Simulation summary

ωB97X-D3(BJ) predicts that vapor-phase N2H4 addition to WOF4 producing W(NH2NH)(OH)F4 has a Hirshfeld atomic charge on tungsten in reactant 1 of 1.01 e, a H–N bond length (reacting bond, second reactant) of 1.02 angstrom and a MBO of the reacting H–N bond in reactant 2 of 0.99.